When Se10Sn4Ti in C2/m is calculated with rVV10, the formation enthalpy is -0.4 eV atom⁻¹. When As3Ba2P3 in Cm is calculated with HSE06, the formation enthalpy is -0.7 eV atom⁻¹. We ran r²SCAN+SOC on Au2InSr in P6_3/mmc (remark: doubtful: it includes the strain energy of another functional's geometry) and found that its formation enthalpy is -0.6 eV atom⁻¹. We ran PBEsol on CoAl (cobalt monoaluminide) in P3m1 and found that its formation enthalpy is -0.1 eV atom⁻¹. Experimentally, CoAl (cubic, Pm-3m) has a formation enthalpy of -110.5 kJ/mol (298 K). When Al2BaSe2Te2 in Cccm is calculated with LDA (remark: doubtful: it includes the strain energy of another functional's geometry), the formation enthalpy is -1.0 eV atom⁻¹. When LaPd4Sn2 in P4_2/mnm is calculated with r²SCAN+SOC (remark: doubtful: it includes the strain energy of another functional's geometry), the formation enthalpy is -0.7 eV atom⁻¹. We ran WC on B6CLi in Amm2 (remark: doubtful: it includes the strain energy of another functional's geometry) and found that its formation enthalpy is -0.3 eV atom⁻¹. We ran r2SCAN on α-O4Sr2V in I4/mmm and found that its formation enthalpy is -3.0 eV atom⁻¹. When Co4AgSe8 in F-43m is calculated with PET-OMat-S (machine-learned potential), the formation enthalpy is -0.2 eV atom⁻¹. We ran PBEsol+D3(BJ) on BiO2 in C2/c (remark: doubtful: it includes the strain energy of another functional's geometry) and found that its formation enthalpy is -1.0 eV atom⁻¹. We ran HSE06 on In2Pd in Fddd (remark: doubtful: it includes the strain energy of another functional's geometry) and found that its formation enthalpy is -0.5 eV atom⁻¹. We ran PET-OMAD-S+D3(BJ) (machine-learned potential) on GaAl3As2P2 in Pm and found that its formation enthalpy is -0.4 eV atom⁻¹. We ran SCAN on IrO4W in I4_1md (remark: doubtful: it includes the strain energy of another functional's geometry) and found that its formation enthalpy is -1.4 eV atom⁻¹. We ran PET-OMat-S (machine-learned potential) on IrPdSi2 in P2_1/m and found that its formation enthalpy is -0.6 eV atom⁻¹. When C2SV4Zn in P-6m2 is calculated with r2SCAN, the formation enthalpy is -0.7 eV atom⁻¹. We ran PBEsol on BiLi3O4 in I-43m and found that its formation enthalpy is -1.6 eV atom⁻¹. When Ir2ZnZr in Fm-3m is calculated with r²SCAN-L (remark: doubtful: it includes the strain energy of another functional's geometry), the formation enthalpy is -0.7 eV atom⁻¹. When Hg4MgSTe4 in I-4m2 is calculated with SG4 (remark: doubtful: it includes the strain energy of another functional's geometry), the formation enthalpy is -0.2 eV atom⁻¹. When InSTi2 in R-3m is calculated with HSE06, the formation enthalpy is -0.8 eV atom⁻¹. When AsFrSn in P6_3mc is calculated with BEEF-vdW (remark: doubtful: it includes the strain energy of another functional's geometry), the formation enthalpy is -0.3 eV atom⁻¹. When Pt2Rh2Ti3 in C2/m is calculated with BLYP (remark: doubtful: it includes the strain energy of another functional's geometry), the formation enthalpy is -0.8 eV atom⁻¹. When Na2TlAs in P21/m is calculated with optB86b-vdW (remark: doubtful: it includes the strain energy of another functional's geometry), the formation enthalpy is -0.3 eV atom⁻¹. When Sb4SeTe5 in Imm2 is calculated with PET-OMAD-S (machine-learned potential), the formation enthalpy is 0.0 eV atom⁻¹. When Nb4NiInC2 in P-6m2 is calculated with PBEsol, the formation enthalpy is -0.4 eV atom⁻¹.